Relaxed structures from a DFT study of interstitial H near the interface of SiO2 on the polar faces of Al0.25Ga0.75N

They can include metastable forms and reference structures, such as a clean host or a free molecule. Learned potentials proposed many of the starting structures, and made any amorphous part.

A periodic cell (Al20Ga59H7N75O73Si33, net moment 1 μB), relaxed in r2SCAN:
267
Lattice="11.4786 0 0 -0.4415 11.4701 0 0.8757 -0.6175 24.9292" pbc="T T T"
N 2.277 8.842 0.428
N 8.478 7.179 0.478
N 4.604 11.06 0.561
N 9.382 4.157 0.666
N 6.223 4.899 0.727
N 3.275 5.721 0.699
N 0.137 6.448 0.682
N 5.406 7.932 0.661
N 7.204 1.906 0.845
N 1.013 3.399 0.827
N 10.735 9.565 0.826
N 7.766 10.322 0.817
N 1.851 0.414 0.852
N 10.352 1.135 0.909
N 4.111 2.708 0.939
Ga 8.012 5.408 1.234
Ga 1.899 7.033 1.241
Ga 10.273 7.715 1.214
Ga 4.076 9.299 1.189
Ga 6.773 0.085 1.32
Ga 3.723 0.854 1.271
Ga 11.133 4.702 1.317
Ga 7.2 8.515 1.283
Al 1.03 10.067 1.265
Al 0.57 1.662 1.435
Ga 8.991 2.394 1.383
Ga 2.761 3.983 1.409
Al 4.999 6.177 1.354
Al 9.465 10.857 1.413
Ga 5.891 3.174 1.478
N 8.011 5.454 3.222
N 1.95 7.021 3.23
N 10.253 7.73 3.197
N 7.135 8.49 3.231
N 4.087 9.233 3.191
N 1.08 9.992 3.184
N 6.751 0.098 3.273
N 3.707 0.867 3.251
N 0.602 1.659 3.298
N 8.952 2.413 3.327
N 2.782 4.01 3.342
N 11.147 4.7 3.264
N 4.982 6.227 3.255
N 9.423 10.801 3.29
N 5.888 3.216 3.389
Ga 1.931 0.348 3.84
Al 5.4 7.995 3.841
Al 2.366 8.766 3.849
Ga 10.761 9.51 3.84
Ga 10.302 1.135 3.904
Ga 7.186 1.884 3.941
Ga 4.099 2.666 3.917
Ga 1.008 3.448 3.93
Ga 9.37 4.217 3.902
Al 6.293 4.985 3.897
Al 3.238 5.76 3.889
Ga 0.145 6.49 3.851
Ga 8.488 7.228 3.863
Ga 7.633 10.281 3.883
Ga 4.547 11.031 3.884
N 1.918 0.365 5.785
N 10.293 1.123 5.841
N 6.292 4.986 5.793
N 3.203 5.775 5.794
N 0.164 6.466 5.83
N 8.49 7.251 5.816
N 5.388 8.035 5.754
N 2.39 8.749 5.773
N 10.757 9.524 5.805
N 7.588 10.318 5.841
N 7.166 1.855 5.877
N 4.088 2.672 5.856
N 0.969 3.46 5.862
N 9.418 4.224 5.851
N 4.567 11.022 5.853
Al 6.731 0.106 6.444
Ga 3.679 0.867 6.449
Ga 0.591 1.635 6.448
Ga 8.955 2.408 6.438
Ga 2.757 3.978 6.441
Al 11.157 4.713 6.437
Al 1.903 7.006 6.408
Ga 10.27 7.743 6.411
Al 4.123 9.268 6.429
Ga 1.058 10.049 6.374
Ga 9.394 10.793 6.4
Ga 5.869 3.2 6.468
Ga 8.047 5.464 6.484
Ga 4.98 6.258 6.49
Ga 7.146 8.514 6.465
N 6.703 0.146 8.336
N 11.153 4.694 8.321
N 1.898 7.002 8.311
N 4.187 9.249 8.343
N 1.289 10.19 8.325
N 9.335 10.799 8.333
N 3.672 0.942 8.401
N 0.617 1.59 8.392
N 8.953 2.391 8.358
N 5.836 3.242 8.423
N 2.784 3.947 8.379
N 7.981 5.41 8.437
N 10.187 7.702 8.356
N 7.107 8.486 8.434
N 5.025 6.256 8.489
H 0.43 9.959 8.808
Al 4.098 2.712 8.94
Ga 0.102 6.483 8.948
Ga 10.282 1.113 8.972
Ga 7.177 1.931 9.012
Ga 1.002 3.419 9.015
Ga 9.391 4.169 9.007
Ga 3.232 5.712 9.044
Ga 2.437 8.755 8.978
Ga 7.528 10.322 8.978
Ga 4.522 11.071 9.01
Al 1.983 0.469 9.051
Al 6.273 4.948 9.13
Ga 8.409 7.165 9.09
Al 5.401 8.015 9.142
Ga 10.161 9.364 9.212
N 4.056 2.741 10.782
N 10.266 1.138 10.871
N 0.965 3.351 10.949
N 9.405 4.122 10.918
N 0.121 6.527 10.863
N 2.327 8.744 10.898
N 7.625 10.316 10.887
N 1.935 0.425 10.956
N 7.226 1.929 10.958
N 3.158 5.755 11.031
N 8.481 7.227 11.023
N 10.641 9.555 11
N 4.498 11.048 10.979
N 6.282 4.935 11.091
N 5.332 8.085 11.113
Al 1.838 7.012 11.245
Ga 6.733 0.138 11.521
Ga 3.739 0.995 11.465
Al 0.529 1.585 11.529
Al 8.985 2.39 11.547
Ga 11.172 4.702 11.504
Ga 5.788 3.088 11.591
Ga 9.35 10.875 11.568
Ga 2.716 3.912 11.657
Ga 8.123 5.403 11.679
Ga 7.185 8.553 11.663
Al 3.951 9.351 11.694
Ga 1.023 10.071 11.74
Ga 4.948 6.235 11.795
Ga 10.266 7.734 11.759
O 5.119 1.999 13.044
O 11.703 1.141 13.177
O 9.232 2.164 13.249
H 2.767 3.765 13.173
O 11.395 5.163 13.241
O 3.147 9.655 13.25
O 6.917 -0.126 13.279
H 10.447 7.852 13.267
O 8.705 5.266 13.383
O 7.604 8.918 13.415
O 5.012 6.07 13.619
O 9.113 11.083 13.634
Si 10.282 1.158 13.936
Si 7.549 10.41 14.004
Si 10.102 5.239 14.19
Si 5.258 2.21 14.666
O 6.422 3.362 14.85
O 3.26 7.583 14.835
Si 3.206 9.187 14.813
Si 4.205 6.284 15.003
O 3.776 2.595 15.193
O 10.213 3.991 15.21
O 3.108 5.107 15.24
O 10.124 6.542 15.187
O 4.619 9.781 15.277
O 5.662 0.915 15.526
O 10.599 1.457 15.491
O 7.115 10.52 15.559
O 1.206 3.175 15.689
Si 2.75 3.656 15.847
O 1.971 9.568 15.822
Si 11.112 2.934 16.008
O 7.83 5.52 15.953
Si 5.565 10.874 15.965
Si 7.191 4.005 16.136
O 5.164 6.477 16.337
Si 9.005 6.638 16.332
O 8.692 8.235 16.584
O 10.958 9.679 16.692
O 8.216 2.937 16.792
O 6.022 4.196 17.247
Si 1.033 9.414 17.152
O 3.023 3.733 17.42
Si 9.517 9.377 17.414
O 5.248 10.675 17.515
O 10.707 3.059 17.581
Si 5.678 5.712 17.701
O 9.554 6.149 17.778
O 8.608 10.691 17.757
O 1.122 7.956 17.918
Si 9.168 2.932 18.12
O 1.518 10.555 18.225
O 7.001 6.247 18.531
Si 3.186 4.609 18.747
O 4.45 5.628 18.735
O 9.049 1.563 18.947
O 1.895 5.562 18.938
O 9.956 8.882 18.901
Si 8.515 5.751 18.958
Si 5.531 -0.395 19.06
Si 8.569 0.036 19.103
O 8.67 4.138 19.101
O 4.57 0.912 19.19
Si 1.448 7.08 19.268
O 7.015 0.047 19.468
Si 1.771 -0.352 19.743
O 3.444 3.465 19.846
O 4.562 9.737 19.842
O 2.145 1.209 19.937
O 2.667 7.844 20.01
Si 3.623 1.884 20.102
Si 10.071 9.813 20.234
O 11.289 10.858 20.188
O 8.986 6.483 20.317
O 11.662 6.85 20.285
O 8.781 10.755 20.384
Si 3.342 9.129 20.725
O 2.249 10.317 20.804
Si 10.28 7.1 21.078
O 10.193 8.691 21.369
O 4.32 1.923 21.555
O 5.76 -0.25 22.088
O 3.662 8.673 22.261
Si 5.239 1.165 22.615
O 10.154 6.44 22.593
O 6.17 8.629 23.126
O 5.339 4.171 23.222
O 1.547 7.314 23.218
O 11.491 4.244 23.272
O 2.743 4.711 23.319
O 6.448 1.93 23.386
O 10.172 1.908 23.366
O 8.775 4.105 23.358
O 7.409 6.251 23.376
O 8.192 -0.565 23.546
O 1.538 0.888 23.478
O 4.688 6.6 23.512
O 8.748 8.326 23.534
Si 2.682 8.388 23.537
Ga 6.009 10.362 23.505
O 10.331 10.353 23.601
Ga 7.015 3.72 23.71
Ga 1.173 5.573 23.653
Si 8.967 6.741 23.662
O 1.977 9.867 23.651
O 4.122 0.648 23.755
Si 10.199 3.454 23.776
Si 4.195 5.074 23.824
Si 6.154 7.231 23.81
Ga 11.27 0.596 23.855
Si 2.698 -0.054 24.02
Si 8.857 9.855 23.971
H 8.04 1.264 24.749
H 1.917 2.773 24.73
H 11.557 9.041 24.734
H 5.08 2.148 24.856

A periodic cell (Al20Ga59H7N75O73Si33, net moment 1 μB), relaxed in r2SCAN:
267
Lattice="11.4786 0 0 -0.4415 11.4701 0 0.8757 -0.6175 24.9292" pbc="T T T"
N 2.282 8.838 0.428
N 8.48 7.176 0.475
N 4.609 11.06 0.563
N 9.386 4.155 0.666
N 6.227 4.896 0.729
N 3.28 5.717 0.7
N 0.142 6.444 0.68
N 5.411 7.93 0.662
N 7.208 1.904 0.848
N 1.018 3.396 0.827
N 10.739 9.563 0.825
N 7.769 10.32 0.816
N 1.856 0.412 0.854
N 10.357 1.135 0.908
N 4.116 2.704 0.941
Ga 8.015 5.406 1.235
Ga 1.903 7.028 1.237
Ga 10.276 7.711 1.207
Ga 4.082 9.298 1.187
Ga 6.778 0.084 1.323
Ga 3.729 0.852 1.274
Ga 11.136 4.699 1.316
Ga 7.205 8.514 1.284
Al 1.035 10.065 1.262
Al 0.574 1.66 1.436
Ga 8.995 2.392 1.384
Ga 2.767 3.979 1.41
Al 5.004 6.175 1.356
Al 9.468 10.857 1.408
Ga 5.895 3.172 1.482
N 8.015 5.454 3.223
N 1.955 7.015 3.226
N 10.255 7.725 3.188
N 7.141 8.491 3.234
N 4.095 9.233 3.191
N 1.085 9.989 3.184
N 6.756 0.097 3.276
N 3.712 0.865 3.255
N 0.608 1.657 3.3
N 8.956 2.412 3.328
N 2.788 4.006 3.344
N 11.151 4.696 3.263
N 4.988 6.227 3.258
N 9.425 10.804 3.284
N 5.892 3.215 3.394
Ga 1.936 0.347 3.839
Ga 0.146 6.487 3.846
Al 5.407 7.996 3.844
Al 2.375 8.759 3.832
Ga 10.756 9.505 3.826
Ga 10.306 1.134 3.906
Ga 7.192 1.883 3.946
Ga 4.104 2.664 3.925
Ga 1.013 3.447 3.929
Ga 9.373 4.217 3.904
Al 6.299 4.985 3.902
Al 3.245 5.756 3.888
Ga 8.494 7.228 3.867
Ga 7.64 10.282 3.887
Ga 4.555 11.031 3.89
N 1.922 0.352 5.793
N 10.302 1.127 5.843
N 6.298 4.989 5.797
N 3.209 5.773 5.793
N 0.167 6.464 5.822
N 8.498 7.257 5.819
N 5.391 8.042 5.759
N 2.403 8.735 5.763
N 10.758 9.52 5.783
N 7.599 10.323 5.844
N 7.171 1.856 5.881
N 4.091 2.666 5.866
N 0.976 3.459 5.863
N 9.421 4.228 5.852
N 4.574 11.024 5.859
Ga 1.074 10.013 6.301
Ga 8.96 2.412 6.44
Ga 2.763 3.979 6.445
Al 11.16 4.713 6.435
Al 1.904 6.994 6.399
Ga 10.278 7.745 6.425
Al 4.125 9.274 6.43
Ga 9.403 10.796 6.413
Al 6.742 0.106 6.457
Ga 3.681 0.861 6.465
Ga 0.598 1.642 6.453
Ga 5.875 3.203 6.474
Ga 8.054 5.474 6.495
Ga 4.986 6.262 6.492
Ga 7.154 8.52 6.471
H 0.208 10.836 8.041
N 6.731 0.135 8.348
N 11.156 4.692 8.318
N 1.885 7.019 8.299
N 4.118 9.272 8.346
N 9.415 10.789 8.348
N 3.66 0.929 8.418
N 0.634 1.589 8.403
N 8.955 2.403 8.359
N 5.841 3.252 8.427
N 2.787 3.96 8.382
N 7.997 5.45 8.444
N 10.224 7.747 8.365
N 7.098 8.505 8.432
N 0.958 10.206 8.366
N 5.023 6.272 8.486
Al 4.099 2.719 8.945
Ga 0.09 6.482 8.945
Ga 10.279 1.127 8.98
Ga 7.182 1.932 9.014
Ga 1.006 3.427 9.021
Ga 9.388 4.186 9.009
Ga 3.234 5.728 9.047
Ga 2.376 8.758 8.979
Ga 7.616 10.312 8.979
Ga 4.54 11.082 9.027
Al 1.989 0.477 9.13
Al 6.287 4.971 9.129
Ga 8.457 7.235 9.088
Al 5.39 8.035 9.14
Ga 10.597 9.459 9.134
N 4.06 2.76 10.782
N 10.275 1.151 10.878
N 9.407 4.132 10.918
N 0.123 6.537 10.859
N 2.307 8.777 10.879
N 7.639 10.326 10.886
N 1.959 0.45 11.012
N 7.228 1.941 10.961
N 0.968 3.365 10.954
N 3.155 5.781 11.03
N 8.486 7.247 11.021
N 10.685 9.573 11.017
N 4.507 11.064 10.988
N 6.285 4.953 11.088
N 5.327 8.101 11.104
Al 1.83 7.035 11.249
Ga 6.752 0.141 11.516
Ga 3.772 1.026 11.527
Ga 11.172 4.718 11.505
Ga 9.371 10.864 11.535
Al 0.533 1.605 11.552
Al 8.988 2.4 11.553
Ga 5.794 3.105 11.58
Ga 2.719 3.931 11.654
Ga 8.131 5.426 11.67
Ga 10.265 7.77 11.745
Ga 7.19 8.566 11.655
Al 3.949 9.367 11.681
Ga 4.95 6.252 11.793
Ga 1.009 10.093 11.797
O 5.081 1.979 13.03
O 11.697 1.156 13.195
H 2.775 3.788 13.171
O 11.392 5.162 13.245
O 3.152 9.628 13.244
O 6.921 -0.108 13.278
O 9.222 2.166 13.254
H 10.445 7.839 13.257
O 8.697 5.261 13.378
O 7.586 8.924 13.413
O 4.998 6.071 13.616
O 9.112 11.082 13.637
Si 10.268 1.155 13.94
Si 7.548 10.418 13.999
Si 10.093 5.238 14.186
Si 5.232 2.19 14.659
O 6.398 3.341 14.837
O 3.236 7.567 14.842
Si 3.198 9.171 14.811
Si 4.191 6.276 15.002
O 3.75 2.578 15.183
O 10.2 3.992 15.209
O 3.103 5.092 15.243
O 10.108 6.54 15.184
O 4.613 9.758 15.276
O 5.633 0.895 15.517
O 10.578 1.454 15.498
O 7.106 10.52 15.555
O 1.189 3.171 15.69
Si 2.734 3.643 15.846
O 1.963 9.565 15.816
O 7.811 5.51 15.943
Si 11.094 2.932 16.007
Si 5.555 10.859 15.958
Si 7.172 3.993 16.121
O 5.151 6.473 16.334
Si 8.985 6.628 16.326
O 8.674 8.225 16.583
O 10.946 9.666 16.686
O 8.197 2.928 16.782
Si 1.022 9.406 17.144
O 6.001 4.185 17.232
O 3.013 3.713 17.419
Si 9.505 9.366 17.407
O 5.237 10.665 17.51
O 10.688 3.059 17.581
Si 5.663 5.701 17.694
O 9.534 6.136 17.771
O 8.596 10.68 17.751
O 1.115 7.949 17.911
Si 9.148 2.925 18.112
O 1.505 10.547 18.22
O 6.983 6.234 18.527
Si 3.171 4.595 18.743
O 4.436 5.613 18.73
O 9.031 1.554 18.937
O 1.881 5.55 18.929
O 9.946 8.873 18.895
Si 8.497 5.74 18.953
Si 5.519 -0.404 19.053
Si 8.556 0.027 19.095
O 8.647 4.126 19.098
O 4.558 0.903 19.185
Si 1.439 7.069 19.259
O 7.002 0.036 19.464
Si 1.759 -0.364 19.741
O 3.426 3.454 19.847
O 4.549 9.729 19.837
O 2.138 1.195 19.943
O 2.66 7.828 20.004
Si 3.614 1.873 20.101
Si 10.058 9.805 20.227
O 11.276 10.85 20.184
O 8.975 6.471 20.311
O 11.652 6.843 20.278
O 8.77 10.747 20.377
Si 3.332 9.115 20.718
O 2.233 10.297 20.799
Si 10.269 7.092 21.069
O 10.179 8.682 21.362
O 4.322 1.917 21.55
O 5.761 -0.254 22.088
O 3.659 8.662 22.253
Si 5.241 1.162 22.612
O 10.149 6.434 22.586
O 6.167 8.629 23.131
O 5.343 4.168 23.221
O 1.546 7.312 23.222
O 11.493 4.242 23.271
O 2.747 4.707 23.321
O 6.451 1.927 23.384
O 10.176 1.905 23.366
O 8.777 4.102 23.36
O 7.408 6.249 23.376
O 8.197 -0.567 23.544
O 1.542 0.884 23.478
O 4.689 6.597 23.514
O 8.749 8.323 23.534
Si 2.685 8.383 23.534
Ga 6.013 10.363 23.505
O 10.336 10.349 23.604
Ga 7.017 3.716 23.711
Ga 1.177 5.569 23.651
Si 8.967 6.738 23.659
O 1.985 9.864 23.653
O 4.125 0.649 23.755
Si 10.201 3.452 23.776
Si 4.199 5.07 23.825
Si 6.155 7.229 23.811
Ga 11.274 0.594 23.853
Si 2.703 -0.056 24.021
Si 8.861 9.852 23.97
H 1.923 2.77 24.731
H 11.561 9.04 24.733
H 8.043 1.263 24.751
H 5.087 2.142 24.857

A periodic cell (Al20Ga59H7N75O73Si33, charge +1), relaxed in r2SCAN:
267
Lattice="11.4786 0 0 -0.4415 11.4701 0 0.8757 -0.6175 24.9292" pbc="T T T"
N 2.31 8.835 0.442
N 8.505 7.169 0.488
N 4.641 11.061 0.572
N 9.414 4.151 0.686
N 6.252 4.893 0.743
N 3.305 5.716 0.717
N 0.168 6.443 0.703
N 5.434 7.93 0.678
N 1.044 3.396 0.841
N 10.766 9.561 0.847
N 7.799 10.321 0.842
N 1.892 0.416 0.863
N 10.383 1.127 0.925
N 7.238 1.901 0.865
N 4.146 2.701 0.94
Ga 8.042 5.402 1.247
Ga 10.302 7.71 1.224
Ga 4.11 9.299 1.195
Ga 6.806 0.08 1.338
Ga 3.764 0.85 1.28
Ga 11.163 4.698 1.333
Ga 1.93 7.028 1.252
Ga 7.232 8.511 1.296
Al 1.065 10.066 1.268
Al 0.602 1.659 1.442
Ga 9.026 2.387 1.401
Ga 2.796 3.974 1.417
Al 5.031 6.173 1.367
Al 9.498 10.853 1.434
Ga 5.923 3.169 1.49
N 8.051 5.452 3.244
N 1.984 7.01 3.247
N 10.289 7.725 3.214
N 4.13 9.229 3.206
N 1.121 9.989 3.198
N 6.794 0.089 3.298
N 3.753 0.863 3.263
N 0.634 1.655 3.31
N 11.182 4.694 3.286
N 5.02 6.222 3.274
N 7.177 8.486 3.255
N 9.462 10.795 3.315
N 8.991 2.404 3.352
N 5.928 3.209 3.407
N 2.82 3.999 3.355
Ga 1.974 0.353 3.831
Al 2.411 8.755 3.844
Ga 10.8 9.503 3.849
Ga 10.341 1.125 3.927
Ga 4.14 2.661 3.928
Ga 1.044 3.441 3.938
Ga 9.405 4.21 3.919
Al 6.333 4.98 3.91
Al 3.276 5.75 3.896
Ga 0.176 6.485 3.863
Ga 8.53 7.224 3.886
Al 5.442 7.99 3.853
Ga 7.677 10.274 3.908
Ga 4.59 11.024 3.897
Ga 7.225 1.875 3.959
N 1.973 0.38 5.78
N 6.338 4.982 5.812
N 3.243 5.762 5.806
N 5.435 8.031 5.775
N 2.445 8.728 5.776
N 10.821 9.521 5.825
N 10.338 1.105 5.876
N 7.207 1.843 5.902
N 4.134 2.666 5.875
N 1.006 3.451 5.878
N 9.455 4.213 5.875
N 0.193 6.459 5.853
N 8.544 7.253 5.854
N 7.647 10.311 5.882
N 4.615 11.014 5.877
Ga 1.145 10.054 6.308
Ga 2.794 3.966 6.446
Al 11.193 4.701 6.449
Al 1.936 6.984 6.404
Al 4.167 9.261 6.437
Ga 9.457 10.772 6.443
Al 6.78 0.093 6.471
Ga 3.729 0.863 6.459
Ga 0.636 1.629 6.462
Ga 8.997 2.395 6.454
Ga 5.915 3.195 6.477
Ga 8.092 5.462 6.503
Ga 5.021 6.252 6.492
Ga 10.323 7.753 6.45
Ga 7.19 8.507 6.49
N 11.185 4.672 8.342
N 1.914 6.971 8.314
H 0.232 10.232 8.313
N 1.251 10.211 8.311
N 6.761 0.117 8.376
N 3.717 0.928 8.422
N 0.662 1.578 8.418
N 8.993 2.369 8.381
N 5.881 3.236 8.438
N 2.815 3.931 8.389
N 10.246 7.73 8.423
N 4.171 9.244 8.363
N 9.447 10.745 8.408
N 8.029 5.419 8.464
N 5.058 6.254 8.498
N 7.13 8.482 8.47
Al 4.139 2.705 8.941
Ga 2.39 8.74 8.915
Ga 10.325 1.099 8.998
Ga 7.215 1.919 9.025
Ga 1.037 3.403 9.036
Ga 9.423 4.154 9.021
Ga 3.272 5.695 9.032
Ga 0.123 6.452 8.963
Ga 7.613 10.296 9.011
Ga 4.561 11.058 9.028
Al 2.03 0.469 9.069
Al 6.313 4.95 9.132
Ga 8.456 7.185 9.113
Al 5.412 8.013 9.15
Ga 10.364 9.363 9.341
N 4.087 2.742 10.778
N 2.342 8.702 10.842
N 10.301 1.117 10.898
N 9.432 4.106 10.934
N 0.146 6.5 10.89
N 7.7 10.294 10.929
N 2 0.407 11.007
N 7.255 1.921 10.98
N 0.993 3.313 10.984
N 3.195 5.737 11.019
N 4.529 11.033 11.019
N 6.312 4.939 11.096
N 8.531 7.246 11.058
N 5.332 8.087 11.146
Al 1.869 6.964 11.214
N 10.793 9.575 11.181
Ga 6.788 0.121 11.527
Ga 11.197 4.667 11.534
Ga 3.825 1.026 11.55
Al 0.551 1.548 11.576
Al 9.02 2.375 11.567
Ga 5.819 3.091 11.583
Ga 1.188 10.072 11.597
Ga 2.749 3.902 11.658
Ga 8.151 5.398 11.671
Ga 7.204 8.544 11.696
Al 3.935 9.347 11.655
Ga 9.401 10.872 11.655
Ga 4.969 6.22 11.807
Ga 10.311 7.685 11.835
O 5.051 1.961 13.028
O 2.636 9.766 13.095
O 11.711 0.939 13.188
H 2.795 3.791 13.175
O 6.947 -0.057 13.295
O 9.314 2.132 13.258
O 11.392 5.144 13.267
H 10.515 7.833 13.338
O 8.704 5.268 13.377
O 7.529 8.917 13.46
O 4.985 6.025 13.627
O 9.082 11.04 13.739
Si 10.302 1.093 13.983
Si 7.482 10.406 14.06
Si 10.088 5.231 14.202
Si 5.19 2.274 14.645
O 3.266 7.702 14.561
O 6.375 3.409 14.747
Si 2.988 9.283 14.671
O 4.38 10.056 14.873
Si 4.126 6.365 14.954
O 3.717 2.728 15.132
O 10.145 3.98 15.212
O 2.979 5.241 15.237
O 10.106 6.538 15.19
O 10.63 1.453 15.516
O 5.595 1.018 15.561
O 6.895 10.471 15.572
O 1.144 3.244 15.688
Si 2.678 3.758 15.825
O 1.89 9.54 15.822
O 7.747 5.593 15.872
Si 5.343 10.915 15.855
Si 11.062 2.957 16.03
Si 7.107 4.082 16.049
O 5.02 6.612 16.321
Si 8.941 6.666 16.291
O 8.637 8.266 16.507
O 10.925 9.649 16.634
O 8.115 3.016 16.73
O 5.895 4.29 17.108
Si 0.966 9.388 17.17
Si 9.477 9.391 17.343
O 4.829 10.556 17.333
O 2.973 3.785 17.389
O 10.601 3.075 17.587
Si 5.566 5.783 17.649
O 8.624 10.749 17.607
O 9.449 6.174 17.747
O 1.073 7.926 17.905
Si 9.039 2.972 18.077
O 1.431 10.53 18.242
O 6.899 6.291 18.471
Si 3.12 4.61 18.75
O 4.369 5.649 18.715
O 9.878 8.91 18.841
Si 5.351 -0.465 18.89
Si 8.464 0.033 18.937
O 8.854 1.588 18.863
Si 8.403 5.784 18.924
O 1.81 5.532 18.973
O 6.889 -0.096 19.115
O 4.483 0.893 19.107
O 8.54 4.168 19.065
Si 1.37 7.059 19.274
Si 1.679 -0.373 19.768
O 3.394 3.434 19.81
O 4.437 9.723 19.781
O 2.097 1.176 19.967
O 2.591 7.806 20.021
Si 3.582 1.854 20.076
Si 9.944 9.841 20.18
O 11.181 10.871 20.184
O 8.88 6.5 20.286
O 11.557 6.888 20.258
O 8.643 10.78 20.25
Si 3.261 9.103 20.715
O 2.138 10.264 20.82
Si 10.172 7.124 21.048
O 10.027 8.717 21.32
O 4.342 1.889 21.499
O 5.81 -0.255 22.062
O 3.651 8.663 22.237
Si 5.263 1.156 22.581
O 10.108 6.451 22.554
O 6.164 8.633 23.145
O 5.36 4.176 23.231
O 1.56 7.312 23.24
O 11.495 4.269 23.284
O 2.763 4.699 23.342
O 6.461 1.931 23.362
O 10.207 1.907 23.384
O 8.796 4.103 23.384
O 7.409 6.244 23.391
O 1.564 0.881 23.497
O 4.692 6.605 23.533
Si 2.707 8.378 23.543
Ga 6.041 10.373 23.5
O 8.227 -0.567 23.562
O 8.745 8.319 23.577
O 10.361 10.337 23.616
O 4.152 0.637 23.729
Ga 7.033 3.713 23.716
Ga 1.199 5.57 23.67
Si 8.967 6.731 23.672
O 2.009 9.859 23.679
Si 10.222 3.454 23.794
Si 4.216 5.072 23.84
Si 6.163 7.232 23.826
Ga 11.296 0.585 23.868
Si 2.732 -0.058 24.027
Si 8.886 9.849 23.994
H 1.947 2.773 24.745
H 8.08 1.257 24.768
H 11.584 9.039 24.754
H 5.118 2.136 24.856
